Calculated properties

When InCu₃O₂ (space group Cmme) is calculated with SevenNet-0 (machine-learned potential), the formation energy per atom is -0.48 eV per atom. When CuCd₂ZnO₄ (space group P3m1) is calculated with PBE+D3(BJ) (remark: doubtful: it includes the strain energy of another functional's geometry), the formation energy per atom is -0.88 eV per atom. We ran rev-vdW-DF2 on PtPdTe2S2 (space group P2/m) (remark: doubtful: it includes the strain energy of another functional's geometry) and found that its formation energy per atom is -0.34 eV per atom. We ran PET-OMat-S (machine-learned potential) on Cu₂Co₂AsSb (space group P4mm) and found that its formation energy per atom is -0.04 eV per atom. When PdCo (space group R3̄m) is calculated with PBEsol (remark: not the ground state; doubtful: it includes the strain energy of another functional's geometry), the formation energy per atom is 0.20 eV per atom. We ran PBE on CdAgCu2 (space group P4/mmm) (remark: doubtful: it relaxed to a cell whose proportions differ from the given one's by over 8%) and found that its formation energy per atom is 0.05 eV per atom. We ran LDA on IrPtO4 (space group P-3m1) (remark: doubtful: it includes the strain energy of another functional's geometry) and found that its formation energy per atom is -0.79 eV per atom. When HgZnSiTe₄ (space group I4̄) is calculated with MS2 (remark: doubtful: it includes the strain energy of another functional's geometry), the formation energy per atom is -0.15 eV per atom. We ran r2SCAN on AuCu₃In₂ (space group P6̄m2) (remark: doubtful: it includes the strain energy of another functional's geometry) and found that its formation energy per atom is 0.04 eV per atom. When GaScB₂N₄ (space group Cm) is calculated with LDA (remark: doubtful: it includes the strain energy of another functional's geometry), the formation energy per atom is -0.92 eV per atom. When Mg2C2O3S3 (space group C2) is calculated with RPBE, the formation energy per atom is -1.03 eV per atom. When RbErFeSe3 (space group Cmcm) is calculated with PBE, the formation energy per atom is -1.44 eV per atom. We ran PBE on Ag₃TaSb₂O₉ (space group P3̄m1) (remark: doubtful: it includes the strain energy of another functional's geometry) and found that its formation energy per atom is -1.16 eV per atom. As measured, Ag2SO4 (Fddd) has a formation enthalpy of -170.5 kcal/mol, or -1.056 eV/atom (298 K). When orthorhombic Ag2SO4 (space group Fddd) is calculated with PBE+D3 (remark: doubtful: it includes the strain energy of another functional's geometry), the formation energy per atom is -0.83 eV per atom. We ran r2SCAN on InBN2 (space group Pmm2) (remark: doubtful: it includes the strain energy of another functional's geometry) and found that its formation energy per atom is -0.07 eV per atom. We ran MACE-MPA-0 (machine-learned potential) on SbGaAlP₃ (space group Imm2) and found that its formation energy per atom is -0.20 eV per atom. We ran BLYP on Sr₂HfZrO₆ (space group I4/m) (remark: doubtful: it includes the strain energy of another functional's geometry) and found that its formation energy per atom is -3.53 eV per atom. When NbMoTi₂Si₄ (space group Pmm2) is calculated with PBE (remark: doubtful: it includes the strain energy of another functional's geometry), the formation energy per atom is -0.39 eV per atom. We ran PBEsol on NbRuCo₃Cu₃ (space group P4̄m2) and found that its formation energy per atom is 0.17 eV per atom. We ran PET-OMat-S (machine-learned potential) on MoRu2Al (space group Fm-3m) and found that its formation energy per atom is -0.31 eV per atom. We ran LDA on Sc₅In₂N₇ (space group C2/m) (remark: doubtful: it includes the strain energy of another functional's geometry) and found that its formation energy per atom is -1.60 eV per atom. When SnMoTe4 (space group P2/m) is calculated with LDA (remark: doubtful: it includes the strain energy of another functional's geometry), the formation energy per atom is -0.08 eV per atom. We ran PET-MAD-S 1.6 (machine-learned potential) on LiAuTe (space group P63/mmc) and found that its formation energy per atom is -0.50 eV per atom. We ran r2SCAN on ordered W₀.₅Mo₀.₅O₃ (space group P4/mmm) and found that its formation energy per atom is -2.14 eV per atom. We ran PET-OMAD-S (machine-learned potential) on ordered Cd₀.₇₅Zn₀.₂₅S (space group P3m1) and found that its formation energy per atom is -0.66 eV per atom. When Heusler TiRu2Al (space group Fm-3m) is calculated with PBEsol, the formation energy per atom is -0.74 eV per atom. When wurtzite SiGe (space group P63mc) is calculated with optB88-vdW, the formation energy per atom is 0.06 eV per atom. When AlTaS₄ (space group Cmmm) is calculated with PBEsol, the formation energy per atom is -0.93 eV per atom. We ran LDA on HfSnO₄ (space group Pmmn) (remark: doubtful: it includes the strain energy of another functional's geometry) and found that its formation energy per atom is -2.94 eV per atom. When YVCu₂Si₄ (space group P4mm) is calculated with PBEsol, the formation energy per atom is -0.40 eV per atom. We ran PBE on 3R-MoSSe (remark: doubtful: it includes the strain energy of another functional's geometry) and found that its formation energy per atom is -0.76 eV per atom. When Ni₇Al₂Sn₂ (space group P6̄m2) is calculated with PBEsol, the formation energy per atom is -0.31 eV per atom.